Simulation summary

When a-In0.59Al0.22Sn0.19O1.595 is calculated with DFT-r2SCAN (remark: a learned potential made the glass), the dielectric constant κ (static) is 15.1.
When a-ZrHfBaOxNy (Zr:Hf:Ba = 54:38:8, O:N = 50:50) is calculated with DFT-r2SCAN (remark: a learned potential made the glass), the dielectric constant κ (static) is 26.2.
When a-As31Ge5Sb7Se57 is calculated with r2SCAN with HSE06's shift (remark: a learned potential made the glass; this method failed a lab check: Tauc gap, between like materials), the theoretical optical band gap (Tauc) is 1.55 eV.
When a-Si0.59Al0.3Zr0.11O1.85 is calculated with r2SCAN+rVV10 (remark: a learned potential made the glass), the volumetric mass density is 2.751 g/cm^3, the tensile modulus is 75.9 GPa, the average cation CN is 4.22, the average bond length d_avg is 1.735 Å and the energy of formation ΔE_f is -3.06 eV/atom.
When a-In0.88Sn0.12O1.56 is calculated with r2SCAN with HSE06's shift (remark: a learned potential made the glass), the optical constant n at 633 nm is 2.153.
We ran r2SCAN with HSE06's shift on a-LaZrSiYOxNy (La:Zr:Si:Y = 41:27:23:9, O:N = 74:26) (remark: a learned potential made the glass) and found that its theoretical optical band gap (Tauc) is 3.87 eV and its optical constant n at 633 nm is 2.150.
We ran r2SCAN+rVV10 on a-Ag19Ge43Te38 (remark: a learned potential made the glass) and found that its volumetric mass density is 6.199 g/cm^3, its tensile modulus is 39.9 GPa, its average number of nearest neighbors per atom is 4.04, its average bond length d_avg is 2.720 Å and its energy of formation ΔE_f is 0.0754 eV/atom.
When a-SiBOxNy (Si:B = 71:29, O:N = 39:61) is calculated with r2SCAN+rVV10 (remark: a learned potential made the glass), the volumetric mass density is 2.622 g/cm^3, the tensile modulus is 163 GPa, the average cation CN is 3.71, the average bond length d_avg is 1.642 Å and the energy of formation ΔE_f is -1.63 eV/atom.
We ran r2SCAN+D3 on amorphous As34S37.6Se28.4 (remark: a learned potential made the glass) and found that its per-atom formation energy is -0.0279 eV/atom.
When a-Hf0.65Zr0.35O2 is calculated with DFT-r2SCAN (remark: a learned potential made the glass), the dielectric constant κ (static) is 20.5.
When a-Sn0.58Ga0.3W0.12O1.97 is calculated with r2SCAN+rVV10 (remark: a learned potential made the glass), the volumetric mass density is 6.382 g/cm^3, the tensile modulus is 114 GPa, the average cation CN is 5.50, the average bond length d_avg is 1.998 Å and the energy of formation ΔE_f is -1.87 eV/atom.
When a-As31Ga29Se40 is calculated with DFT-r2SCAN (remark: a learned potential made the glass), the dielectric constant κ (static) is 12.0.
When a-Si0.63Al0.15Sr0.12Li0.1O1.655 is calculated with r2SCAN with HSE06's shift (remark: a learned potential made the glass), the theoretical optical band gap (Tauc) is 6.71 eV and the optical constant n at 633 nm is 1.521.
We ran DFT-r2SCAN on a-Al0.69B0.31O1.5 (remark: a learned potential made the glass) and found that its dielectric constant κ (static) is 7.10.
We ran r2SCAN+rVV10 on amorphous Hf73Al27 oxynitride with 16% N (remark: a learned potential made the glass) and found that its volumetric mass density is 8.385 g/cm^3, its tensile modulus is 159 GPa, its average cation CN is 5.72, its average bond length d_avg is 2.057 Å and its energy of formation ΔE_f is -3.26 eV/atom.
When a-As29Ge19Se41Si11 is calculated with r2SCAN with HSE06's shift (remark: a learned potential made the glass), the optical constant n at 1550 nm is 2.992.
We ran r2SCAN with HSE06's shift on a-Ti0.77Ta0.12Ge0.11O2.06 (remark: a learned potential made the glass) and found that its theoretical optical band gap (Tauc) is 4.11 eV and its optical constant n at 633 nm is 2.305.
When a-Al0.39La0.33Hf0.21Si0.07O1.64 is calculated with DFT-r2SCAN (remark: a learned potential made the glass), the dielectric constant κ (static) is 17.1.
We ran DFT-r2SCAN on a-Ge17Se57Si14Te12 (remark: a learned potential made the glass) and found that its dielectric constant κ (static) is 8.76.
We ran a learned potential on a-As27Ga13Ge18Se7.6Te34.4 and found that its volumetric mass density is 5.044 g/cm^3, its atom density is 32.92 atoms/nm³ and its average number of nearest neighbors per atom is 3.043.
We ran r2SCAN with HSE06's shift on a-In0.59Zn0.21Si0.2O1.495 (remark: a learned potential made the glass) and found that its optical constant n at 633 nm is 1.963.
When a-Mg0.47Al0.34Hf0.19O1.36 is calculated with DFT-r2SCAN (remark: a learned potential made the glass), the dielectric constant κ (static) is 11.4.
When a-SiBAlOxNy (Si:B:Al = 61:34:5, O:N = 82:18) is calculated with r2SCAN+rVV10 (remark: a learned potential made the glass), the volumetric mass density is 2.198 g/cm^3, the tensile modulus is 65.7 GPa, the average cation CN is 3.60, the average bond length d_avg is 1.580 Å and the energy of formation ΔE_f is -2.43 eV/atom.
When a-Ti0.52Nb0.48O2.24 is calculated with r2SCAN+rVV10 (remark: a learned potential made the glass), the volumetric mass density is 4.319 g/cm^3, the tensile modulus is 98.5 GPa, the average cation CN is 5.71, the average bond length d_avg is 1.958 Å and the energy of formation ΔE_f is -3.05 eV/atom.